Pb₂Sn₄Se₅Te (P3m1, #156) | r²SCAN | unit cell dimension a: 4.321 Å | c-axis length: 21.66 Å
YScO3 (Pnma), Hf substituting for Sc, 1 in 8 | mBEEF | calculated largest energy gap near the Fermi level: 5.158 eV | calculated HOMO-LUMO gap: 0.000 eV; vs experiment: YScO3 (amorphous): band gap = 6.0 eV (film)
MgZn₄Se₄Te (C2, #5) | PET-OMAD-S (machine-learned potential) | average volume per atom: 24.2 Å3/atom
aluminum diboride (AlB₂), (11-20)-oriented film, roughly 8 Å in thickness, outermost Al sites occupied by Zr | PBEsol | mean nearest-neighbor separation: 1.910 Å | thickness between the outermost atoms: 6.371 Å | minimum distance d_min from a substitution site to any atom in the rest of the slab: 2.417 Å
H2CuSeO5 (P-1), S substituting for O (site 5 of 5), 1 in 20 | HSE06 | calculated HOMO-LUMO gap: 3.089 eV | total spin moment per cell: 4 μ_B | largest local spin magnetic moment μ_spin: 0.805 μ_B
(10-10)-oriented Li₂NbF₆ surface (P-31m, #162), 12.8-Å-thick slab | LDA | calculated band gap: 0.00 eV
HfZrNbS₆ (P312, #149), 2D sheet, number of layers: 4 | r²SCAN | density of states within about 0.2 eV of the Fermi energy: 0.486 states/eV per atom
Zr₃NbCu₂ (P4/mmm, #123) | PBEsol | ΔEf: -0.05 eV atom⁻¹